We ran rVV10 on triclinic gallium trichloride [P-1, no. 2] (at 1.5 GPa) and found that its lowest optical phonon frequency at Γ (imaginary shown as negative) is 52.46 1/cm. We ran GGA-PBEsol on rhombohedral Ga₃Al₃B₂P₈ [R3m, no. 160] and found that its lowest optical phonon frequency at Γ (imaginary shown as negative) is 45.53 1/cm. We ran HSE on tetragonal Cu₂HgPbS₄ [I-42m, no. 121] (at 2 GPa) and found that its lowest optical phonon frequency at Γ (imaginary shown as negative) is 44.53 1/cm. When trigonal SrMgAu₂Si₂ [P-3m1, no. 164] (on the lattice of SrMgCu2Si2) is calculated with PET-OMat-S (machine-learned potential), the lowest optical phonon frequency at Γ (imaginary shown as negative) is 44.78 1/cm. We ran GGA-PBEsol on tetragonal Ba₃Sc₂S₆ [I4/mmm, no. 139] and found that its lowest optical phonon frequency at Γ (imaginary shown as negative) is 43.72 1/cm. We ran r²SCAN on tetragonal Ag₂TeI₄ [I4/m, no. 87] and found that its lowest optical phonon frequency at Γ (imaginary shown as negative) is 32.63 1/cm, its mean high-frequency relative permittivity is 5.957 and its mean long-wavelength refractive index is 2.441. We ran r²SCAN on rhombohedral HfV₂C₂ [R-3m, no. 166] and found that its lowest optical phonon frequency at Γ (imaginary shown as negative) is 142.2 1/cm. When tetragonal Ba₄Zr₃O₁₀ [I4/mmm, no. 139] is calculated with r²SCAN, the lowest optical phonon frequency at Γ (imaginary shown as negative) is 55.75 1/cm.